NiBa2Ge in #160 by DFT (PBEsol) => bulk elastic modulus 16 GPa
Fe2La3B2N3 in #139 by DFT (PBEsol) => bulk elastic modulus 156 GPa
Zn2MgHgTe4 in #6 by DFT (PBEsol) => bulk elastic modulus 44 GPa
CrSbSe in #198 by DFT (PBEsol) => bulk elastic modulus 86 GPa
Cu8CaAs4 in #87 by DFT (PBEsol) => bulk elastic modulus 89 GPa
Ba2MgMoO6 in Fm-3m by r2SCAN meta-GGA => bulk elastic modulus 136 GPa
Mn12Ge2SnSi in #202 by DFT (PBEsol) => bulk elastic modulus 226 GPa
PtPd7W in #44 by EAM (force field) => bulk elastic modulus 189 GPa
calcium pyrovanadate in #12 by DFT (PBEsol) => bulk elastic modulus 77 GPa
SnSi7C8 in #160 by SevenNet-0 (machine-learned potential) => bulk elastic modulus 189 GPa
Os4Sb4TeS3 in #1 by PET-MAD-S 1.6 (machine-learned potential) => bulk elastic modulus 139 GPa
Co2Pt2NiRh2 in Pm by SevenNet-l3i5 (machine-learned potential) => bulk elastic modulus 242 GPa
SnZrS4 in #8 by rVV10 => bulk elastic modulus 36 GPa
MoVZrGe2 in #26 by DFT (PBEsol) => bulk elastic modulus 175 GPa
SnTiZn2Na4S2Se6 in #8 by MACE-MPA-0+D3(BJ) (machine-learned potential) => bulk elastic modulus 33 GPa
Ga4CdSb4S in #160 by MACE-MPA-0+D3(BJ) (machine-learned potential) => bulk elastic modulus 54 GPa